Simulation summary

tetragonal polymorph of Hf0.5Zr0.5O2 (P42/nmc), on a (101) polar-phase template at +2% epitaxial strain, in its own energetically favored orientation, one Hf16Zr16O64 quasirandom configuration; DFT (r2SCAN) (remark: the same calculation in r2SCAN+rVV10 missed its lab check; the tetragonal cell is distorted, and is tetragonal only on average); energy referenced to the polar Pca21 film 35.8 meV per formula unit
iridium oxide (IrO2) [P42/mnm, no. 136], Ar at a vacancy trap on the Ir sublattice, Ar coordinated by 6 O, vacancy formation energy included, Ar referenced to Ar gas and removed Ir to elemental Ir; DFT (r2SCAN) (remark: not checked against measurements); heat of solution without zero-point correction 8.58 eV; zero-point-corrected energy of solution ΔE_sol 8.63 eV